{"compound": "Mg2NiPd", "space_group": "Fm-3m", "method": "vdW-DF2", "remark": "without LO-TO splitting", "top zone-centre optical mode [cm^-1]": 298}
{"compound": "Pd₂CuSn₄", "space_group": "R-3m", "system": "at 1 GPa", "method": "DFT-LDA", "density of electronic states g(E) within roughly 0.2 eV on either side of the Fermi level [states/eV per atom]": 0.370}
{"compound": "chalcopyrite CuInSe2", "space_group": "I-42d", "method": "B1WC", "theoretical E_g (direct) [eV]": 0.731, "measured": "band gap = 1.03 eV"}
{"compound": "Cu2PtIn", "space_group": "I4/mmm", "method": "r2SCAN meta-GGA", "ρλ along the c-axis [10⁻¹⁶ Ω m²]": 7.405}
{"compound": "In₄Al₄NAs₇", "space_group": "R3m", "method": "PET-MAD-S 1.6 (machine-learned potential)", "remark": "without LO-TO splitting", "top zone-centre optical mode [cm^-1]": 711}
{"compound": "chalcopyrite ZnSiSb₂", "system": "+1% biaxial strain in the (100) plane", "method": "HSE06 hybrid DFT", "theoretical E_g (direct) [eV]": 1.210, "strain energy per atom [meV/atom]": 1.588, "average in-plane stress (tensile positive) [GPa]": 0.910}
{"compound": "SrTiSb", "space_group": "I4/mmm", "system": "on the lattice of SrScSb", "method": "HSE06 hybrid DFT", "remark": "without LO-TO splitting", "top zone-centre optical mode [cm^-1]": 180}
{"compound": "Cd₅S₂Se₃", "space_group": "R3m", "method": "M08-HX", "theoretical VBM–CBM gap [eV]": 3.80}
{"compound": "InNiF₆", "space_group": "R-3", "system": "+1.5% uniaxial strain along [0001]", "method": "DFT (PBEsol)", "remark": "doubtful; without LO-TO splitting", "top zone-centre optical mode [cm^-1]": 568}
{"compound": "AlGa5N3P3", "space_group": "Cm", "method": "r2SCAN meta-GGA", "remark": "doubtful: it includes the strain energy of another functional's geometry", "mixing enthalpy with respect to R3m Al₂NP and R3m Ga₂NP [meV/atom]": 18.05}
{"compound": "Mg₂STe", "space_group": "I-42d", "method": "GW (G0W0@PBEsol)", "theoretical E_g (direct) [eV]": 3.737}
{"compound": "CsKP₂O₄", "space_group": "C2", "method": "r2SCAN meta-GGA", "mean atomic volume [Å^3/atom]": 19.0}
{"compound": "Tl₂CdSnTe₃Se", "space_group": "Cm", "method": "HISS+SOC", "theoretical VBM–CBM gap [eV]": 0.00}
{"compound": "Sr₂AuSb", "space_group": "P4/mmm", "method": "DFT (PBEsol)", "theoretical VBM–CBM gap [eV]": 0.00}
{"compound": "Fr₂SbIBr₄", "space_group": "I4mm", "method": "DD-r²SCANH", "theoretical VBM–CBM gap [eV]": 4.44}
{"compound": "V₂CSb", "space_group": "P6₃/mmc", "method": "PET-OMat-S (machine-learned potential)", "stiffness matrix element C44 [GPa]": 61.56, "isotropic Poisson ratio (VRH)": 0.319, "v_L (polycrystal) [km/s]": 5.630, "speed of sound (shear waves, polycrystal) [km/s]": 2.902, "Debye temperature (elastic) [K]": 405.0}
{"compound": "Ba₂V₂Se₂OF₂", "space_group": "I4/mmm", "system": "-1.5% uniaxial strain along [100]", "method": "r2SCAN meta-GGA", "remark": "not the ground state", "lattice parameter c [Å]": 19.14, "ρ [g/cc]": 5.627, "mean distance to the closest neighbouring atom [Å]": 2.482, "minimum first-shell coordination distance d_min of F [Å]": 2.627, "maximum distance from F to its first-shell neighbors [Å]": 3.013, "mean lateral strain ε_lat [%]": 0.504}
{"compound": "YFI₂", "space_group": "P6₃/mmc", "method": "vdW-DF3-opt1", "remark": "without LO-TO splitting", "top zone-centre optical mode [cm^-1]": 290}
{"compound": "HgZnCdSe3", "space_group": "Cc", "system": "-2% uniaxial strain along [010]", "method": "DFT (PBEsol)", "remark": "without LO-TO splitting", "top zone-centre optical mode [cm^-1]": 214}
{"compound": "VRh₂Ni", "space_group": "P4/mmm", "method": "r2SCAN meta-GGA", "mean atomic volume [Å^3/atom]": 12.6}
{"compound": "Ag₅Mg", "space_group": "R32", "method": "r2SCAN meta-GGA", "formation energy [eV atom⁻¹]": -0.08}
{"compound": "MgSnSe₂", "space_group": "R-3m", "method": "r2SCAN meta-GGA", "theoretical VBM–CBM gap [eV]": 0.58}
{"compound": "PtSO4", "space_group": "I-4", "method": "DFT (PBEsol)", "stiffness matrix element C33 [GPa]": 65.52, "stiffness matrix element C44 [GPa]": 24.06, "isotropic Poisson ratio (VRH)": 0.214, "v_L (polycrystal) [km/s]": 4.351, "speed of sound (shear waves, polycrystal) [km/s]": 2.623, "Debye temperature (elastic) [K]": 375.5}
{"compound": "HfZrRu₂Sb₂", "space_group": "P-4m2", "system": "+2.4% uniaxial strain along [110]", "method": "LAK", "density of electronic states g(E) within roughly 0.2 eV on either side of the Fermi level [states/eV per atom]": 1.282, "strain energy per atom [meV/atom]": 5.456, "uniaxial stress (tension positive) [GPa]": 3.360}